DFT results

At the SG4 level, NaRhS2 (sodium rhodium sulfide) (#164) shows a formation energy of -0.76 eV/atom.
At the HSE06 level, K3Co2BiO6 (potassium cobalt bismuth oxide) (#12) (remark: not the ground state) shows a formation energy of -1.33 eV/atom.
According to LDA, CdHg3Zn4Te8 (cadmium mercury zinc telluride) (#156) (remark: doubtful: the gap is so narrow that the bands may be crossed or inverted) has a theoretical smallest direct gap of 0.113 eV.
According to HSE06, Ge2SeTe (#166) has a theoretical band gap of 0.51 eV.
According to LDA, Mg3ZnO4 (magnesium zinc oxide) (#221) ((001) in-plane biaxial strain of +2%) has a volume of 9.5 Å³/atom.
At the rMS-RPBEl level, TaMoCN (#44) shows a volume of 10.6 Å³/atom.
At the PBEsol level, Mg3ZnSi2O8 (#166) shows a shear modulus (Hill average) of 107.6 GPa, a Young's modulus (Hill average) of 270.7 GPa, an elastic constant C11 of 334.4 GPa, an elastic constant C12 of 121.5 GPa and an elastic constant C13 of 105.9 GPa.
At the PET-MAD-S 1.6+D3(BJ) (machine-learned potential) level, IF3 (#36) (under 1 GPa pressure) (remark: doubtful: this method may have relaxed the cell to another structure than the given one) shows a volume of 16.2 Å³/atom.